m-hafnium oxide, Mo interstitial defect, charge -3, spin 1/2, about C1 symmetry, nucleus: Hf with 7 O at 2.10 to 2.28 Å and 1 Mo at 2.55 Å, 2.55 Å from the atom with the most spin by hybrid DFT (HSE06) (remark: hardly checked against measurements for such a metal; this charge is never the stable one; the orbital term is left out, and may be large; the isotropic part lacks core polarization) -> hafnium-177 hyperfine interaction tensor eigenvalue closest to zero 31.4 MHz, ¹⁷⁷Hf A-tensor eigenvalue of intermediate magnitude 38.1 MHz, ¹⁷⁷Hf principal hyperfine coupling constant (largest in magnitude) 53.6 MHz
clean Si(111)-2×2 with adatoms, reaction SiHCl3(g) → SiCl3* + H* (dissociative adsorption; SiCl3 goes to the Si rest atom and H to the Si adatom) at an adatom and the nearest rest atom (bare Si and bare Si), cell area 1.54 nm² by RPBE//r2SCAN+rVV10 (remark: r2SCAN+rVV10 missed its lab check on barriers; a barrierless path may exist) -> activation energy from the adsorbed state 0.55 eV, energy of the transition state with respect to the infinitely separated reactants 0.75 eV, reverse barrier 1.93 eV, largest energy rise from any state to any later state along the reaction coordinate 0.75 eV
bimolecular gas-phase exchange Zn(CH3)2 + AlH3 → ZnH(CH3) + AlH2(CH3) by ωB97X-D3(BJ) -> interatomic distance R(Zn-H) of the newly created bond in the first product 1.54 Å, Zn–H Mayer bond order in the first product (new bond) 0.94, first product's Hirshfeld charge on zinc 0.41 e, length of the new aluminum–carbon bond in the second reaction product 1.95 Å, MBO of the newly formed Al–C bond in product 2 1.07, q_Hirshfeld(Al) in product 2 0.52 e
wurtzite-type AlN(0001) capacitor with Al-terminated NiAl(001) electrodes at zero bias, single-domain film of 8 cation layers, abrupt interfaces, CsCl-type NiAl coherently strained to the film by r2SCAN+rVV10 (remark: not checked against measurements) -> bulk-averaged out-of-plane polar cation–anion offset Δz_bulk 0.59 Å
tetragonal (P42/nmc) HfO2 with Nb on 6.25% of the cation sites and N on 3.12% of the anion sites, stress-free, one quasi-random Hf30Nb2O62N2 cell by DFT (LDA) (remark: not checked against measurements) -> min(apc, bpc, cpc) 5.000 Å, middle pseudocubic lattice parameter 5.004 Å, length of the longest pseudocubic cell edge 5.104 Å
gaseous PH2(NH2), name: aminophosphine by ωB97X-D3(BJ) -> zero-point vibrational energy 1.206 eV, lowest harmonic vibrational frequency 353 cm^-1, maximum harmonic wavenumber ν̃_max 3702 cm^-1
dissociative electron attachment to gas-phase SnCl2(OH)2 forming OH⁻ and SnCl2(OH) by ωB97M-V//ωB97X-D3(BJ) (remark: not checked against measurements) -> reaction threshold energy from thermochemistry at 0 K 1.93 eV
an isolated pair of neutral Lu and Bi atoms, lowest electronic state found, classical scattering by the repulsive part of the potential, by centre-of-mass energy by scalar-relativistic r2SCAN (remark: not checked against measurements) -> cross section for momentum transfer at an energy of 100 eV 6.01 Å², cross section for momentum transfer at an energy of 300 eV 3.89 Å², cross section for momentum transfer at an energy of 1000 eV 2.27 Å², cross section for momentum transfer at an energy of 3000 eV 1.32 Å²
Ni(CH2CHCH2)Cp adsorbed on Al/Ni-terminated NiAl(110) precovered with 12.8 Al per nm², supercell area of 0.94 nm² by r2SCAN+rVV10//rev-vdW-DF2 (remark: the same calculation in rev-vdW-DF2 missed its lab check on clean surfaces) -> formation energy (against Ni(CH2CHCH2)Cp(g)) -0.78 eV
gaseous NH2CH2CH2CH2CH2 by ωB97M-V//ωB97X-D3(BJ) (remark: not checked against measurements) -> adiabatic electron affinity Eea 0.24 eV
O vacancy with added F near the amorphous HfO2/amorphous In3GaZn2O8 interface, distance from interface 2 into the amorphous In3GaZn2O8: 0.5 Å by DFT (r2SCAN) (remark: one site in one model; the defect moves or rebonds away from this site; a lower structure may be missing; not checked against measurements) -> fluorine binding energy (positive when bound, relative to the free atom) for EF at the top of the valence band of amorphous In3GaZn2O8 3.16 eV, fluorine binding energy (positive when bound, relative to the free atom) for a midgap Fermi level in amorphous In3GaZn2O8 3.75 eV, fluorine binding energy (positive when bound, relative to the free atom) for EF at the bottom of the conduction band of amorphous In3GaZn2O8 4.34 eV
L12 AgPt3 (Pm-3m), geometry optimized at the r²SCAN level by LAK -> areal ballistic conductance for transport normal to the (001) plane 1.05 ×10¹⁵ S/m², areal ballistic conductance for transport normal to the (110) plane 1.05 ×10¹⁵ S/m², areal ballistic conductance for transport normal to the (111) plane 1.03 ×10¹⁵ S/m²
EtSH adsorbed on Ge(100)-(2×1), with one H on each dimer atom, molecularly adsorbed at 0.78 per nm² by RPBE-D3//r2SCAN+rVV10 (remark: not checked against measurements) -> Ead (negative values indicate attraction to the surface) -0.30 eV
bare CoSi2(111), ending in a Si-Co-Si trilayer, surface Co atom (bonded to 7 Si, and to Hf of the adsorbate; 0.6 Å below the adsorbate-free surface's top heavy atom; one of 3 alike) beside reacted HfCl4 (split into Cl3Hf (on Co and Si) and Cl (on Co and Si)), coverage 0.91 per nm² by r2SCAN ΔSCF on r2SCAN+rVV10 geometries (remark: its lab check passed, but had no case like this; other products may be lower) -> EB(Co 2p3/2) − EB(substrate Co 2p3/2) -0.11 eV, initial-state component of the Co 2p3/2 binding energy shift with respect to the substrate line 0.03 eV, Co 2p3/2 core-level shift from the substrate line (final-state part only) -0.14 eV
aqueous conversion of [Sb(C5H7O2)(OH)2] (seesaw, singlet, ligand bound by 2 carbonyl O) to [Sb(C5H7O2)(OH)2(H2O)] (square pyramidal, singlet, ligand bound by 2 carbonyl O), balanced by liquid water; ligand, in any protonation state: acetylacetonate by LC-ωPBE-D3(BJ)/SMD//B3LYP-D4 with no outer waters (remark: not checked against measurements) -> standard-state Gibbs free energy change (25 °C) 16.5 kJ/mol
perovskite SrTiO3 with 1 Sc for Ti and 1 Nb for Ti in 4 formula units, lowest arrangement found, stress-free, space group P1, pseudocubic axes a ≤ b ≤ c by PBEsol on r2SCAN+rVV10 geometries (remark: not checked against measurements) -> mean Born dynamical charge of strontium in the a direction 2.50 e, mean strontium dynamical effective charge along the b axis 2.50 e, mean Z*cc(Sr) 2.61 e, mean Born dynamical charge of titanium in the a direction 6.73 e, mean titanium dynamical effective charge along the b axis 6.73 e, mean Z*cc(Ti) 6.48 e
electron-attachment-induced cleavage of vapor-phase GaFCl2 into neutral GaFCl and the atomic chlorine anion by CCSD(T)//ωB97X-D3(BJ) (remark: not checked against measurements) -> reaction threshold energy from thermochemistry at 0 K 0.65 eV
clean m-ZrO2(-111), surface O atom (bonded to 3 Zr, and to Zr of the adsorbate; 0.5 Å below the adsorbate-free surface's top heavy atom; one of 2 alike) beside reacted Zr(NMe2)4 (split into C6H18N3Zr (on O and Zr) and C2H6N (on Zr)), 0.75 nm⁻² coverage by r2SCAN on r2SCAN+rVV10 geometries (remark: other products may be lower) -> initial-state Bader charge of O (no core hole) -1.36 e, q_Bader(O) with the core hole (hole charge included) -0.84 e
FSG (SiOF) with 7 at.% F (modeled as Si36F8O68), reaction Si-F + HF → Si-F + HF of one molecule with one Si-F bond, at one 1.58 Å bond picked for a low transition state, with the attacked Si bonded to F at 1.58, O at 1.60, O at 1.61 and O at 1.61 Å, and the leaving F to Si at 1.58 Å, the 1st of 2 such, at the transition state by r2SCAN+rVV10 (remark: the glass is a bond-switching model) -> imag. freq. (rest of host fixed) 488 cm^-1, interatomic distance from the attacked Si center to the leaving-group F 1.83 Å, separation between the Si under attack and the incoming molecule's F 1.88 Å, separation between the incoming molecule's F and the transferred H 1.17 Å, internuclear distance r from the migrating H to the leaving-group F 1.16 Å
the reaction AlH3I* → AlH3* + I* on Al-terminated θ-CuAl2(001) by optB88-vdW//rev-vdW-DF2 (remark: the same calculation in rev-vdW-DF2 missed its lab check) -> Ea from the adsorbed reactant 0.19 eV
polar orthorhombic (Pca21) HfO2 with Si on 3.12% of the cation sites and Ti on 3.12% of the cation sites, stress-free, one quasi-random Hf30SiTiO64 cell by r2SCAN+rVV10 -> average volume per cation 32.94 Å^3, avg. polar displacement of anions vs. ideal fluorite lattice sites 0.252 Å
α-hafnium by rev-vdW-DF2 -> shortest Hf-Hf interatomic distance 3.113 Å
amorphous InGaZnO4 of low density (5.24 g/cm³), O atom (neighbours Zn at 2.04 Å (which has 4 O), Zn at 2.09 Å (4 O), Zn at 2.09 Å (4 O), In at 2.18 Å (5 O); 2.44 Å from the defect) at interstitial H (charge 0; as H on metal; nearest metals Zn at 1.7 Å, In at 2.2 Å, Zn at 2.5 Å, Ga at 2.8 Å and In at 3.1 Å) by HSE06 on r2SCAN geometries (remark: a learned potential made the glass; the structure isn't a minimum in HSE06; this form is never the stable one in HSE06) -> contact hyperfine parameter for O-17 -39.2 MHz, ¹⁷O hyperfine coupling Axx (smallest-magnitude principal value) -12.8 MHz, intermediate-magnitude principal value of the ¹⁷O hyperfine tensor -13.1 MHz, largest-magnitude principal value of the ¹⁷O hyperfine tensor -91.8 MHz
Ge–H bond cleavage by F⁻ in the germanium cluster model GeH(GeH3)2–H in aqueous solution, extra explicit H2O: 6, etchant: 1 mol/L, pathway: direct, no adduct by LC-ωPBE-D3(BJ)/SMD//B3LYP-D4 (remark: this method missed its lab check; the change with temperature is unreliable; ωB97M-V's barriers for Ge and SiGe are far above those from measured etch rates) -> log10 of the per-bond transition state theory rate in s⁻¹ at 80 °C in 1 M etchant -12.8
cubic gallium arsenide (F-43m), tensile loading in the [221] direction, uniaxial stress state by DFT (r2SCAN) -> true stress σ at a tensile strain of 15% 12.7 GPa, true stress σ at a tensile strain of 17.5% 13.1 GPa, true stress σ at a tensile strain of 20% 12.8 GPa
gaseous MoMeF2⁻, quintet, anion of: difluoro(methyl)molybdenum by ωB97X-D3(BJ) -> highest F Hirshfeld spin population 0.12
gaseous Cl2⁺, doublet, cation of: chlorine by ωB97X-D3(BJ) -> zero-point vibrational energy 0.043 eV, harmonic frequency 698 cm^-1
P42/nmc tetragonal Hf0.5Zr0.5O2, Sr on 9.38% of cation sites, compensating O vacancies on 4.69% of O sites, fully relaxed, single Zr15Hf14Sr3O61 SQS by r2SCAN+rVV10 (remark: not checked against measurements; the tetragonal cell is distorted, and is tetragonal only on average; the cell is held, and may deform if free; nearer to cubic than to tetragonal) -> average high-frequency dielectric constant ε∞ 4.77
SiO2 on the polar faces of 4H-SiC (model 3), mean line of the regular Si atoms inside the 4H-SiC in a stack by r2SCAN ΔSCF on HSE06 geometries (remark: one small model of the interface) -> Si 2p core-electron binding energy (CEBE) from the 4H-SiC VBM, with one-line calibration to experiment 99.60 eV
monoclinic HfO2, space group P21/c, doped with neodymium (6.25% of cation sites) and containing 1.56% compensating oxygen vacancies, coherent with the (001) plane of the polar phase at +2% biaxial strain, in its own most stable orientation, one SQS supercell (Hf30Nd2O63) by DFT-PBEsol (remark: not checked against measurements) -> min(apc, bpc, cpc) 5.142 Å, middle pseudocubic lattice parameter 5.145 Å, length of the longest pseudocubic cell edge 5.359 Å
bulk SiGe (F-43m) in which 0.926% of the silicon sites are occupied by indium (impurity density 2.2×10²⁰ cm⁻³), long-range-ordered alloy, regularly spaced neutral dopants, constrained to the pristine r2SCAN cell, no SO coupling by DFT (r2SCAN) (remark: not checked against measurements) -> hole–dopant scattering potential (rms matrix element × cell volume) for states 0.38 Å⁻¹ apart and 0.14 eV from the band edge 150 eV Å³
aqueous reaction CH3C(O)OOH + H15FOSi10 (SMILES O[Si]1(F)[SiH]2[SiH2][SiH]3[SiH2][SiH]([SiH2]2)[SiH2][SiH]1[SiH2]3) → CH3COOH + H15FO2Si10 (SMILES O[Si]1(F)O[SiH]2[SiH2][SiH]3[SiH2][SiH]([SiH2]2)[SiH2][SiH]1[SiH2]3), undissociated solutes at 1 mol L⁻¹ in pure water, no explicit solvent molecules by ωB97M-V/SMD//B3LYP-D4 (remark: checked against only a few measurements) -> change in Gibbs energy on reaction at 25 °C -520.3 kJ/mol, electronic energy difference ΔEel (products minus reactants) -526.9 kJ/mol